When trigonal Al3As2Sb (space group P3m1) is calculated with HSE06@PBE, the theoretical direct band gap is 1.386 eV.